## MgSn(AsO4)2 in C2/m, No. 12
DFT (r2SCAN) results
volume: 12 Å³ per atom